AlY4Ga3 (P4/mmm) by HSE (remark: doubtful: it includes the strain energy of another functional's geometry) → heat of formation -0.61 eV/atom